Calculated properties

Calculations on B2 KCl (Pm-3m) with r2SCAN+rVV10 yield a density of 2.38 g/cm³, an energy above competing phases of 30 meV/atom and a cohesive energy of 3.38 eV/atom. Experiment gives KCl (Fm-3m) a cohesive energy of 669 kJ/mol, or 3.47 eV per atom (enthalpy of atomization). Experiment gives KCl (sylvite, Fm-3m) a density of 2 g/cm³ (specific gravity, rounded). Calculations on ThBeSi3 (I4mm) with DFT (r2SCAN) yield a density of 6.47 g/cm³, an energy above competing phases of 244 meV/atom, a cohesive energy of 4.92 eV/atom and a states at Fermi level of 0.59 per eV per atom.